DFT results

compound & space group & method & remark & result \\
\hline
rhombohedral BaCaAsBr & No. 166 & PBEsol & - & polycrystalline shear modulus in the Voigt-Reuss-Hill approximation 13.71 GPa; polycrystalline Young's modulus (Hill) 35.94 GPa; elastic stiffness c11 52.37 GPa; elastic stiffness c12 30.96 GPa; elastic stiffness c13 24.41 GPa \\
MgZn2SeTe2 & P3m1 & PBEsol & - & conduction-band effective mass 0.10 m_e \\
tetragonal TaAg$_{2}$Al$_{2}$Ge & No. 139 & PET-OMat-S (machine-learned potential) & without LO-TO splitting & top zone-centre optical mode 268 cm⁻¹ \\
rhombohedral BaGa$_{2}$HfO$_{6}$ & No. 148 & WC & - & atomic volume 15 Å^3/atom \\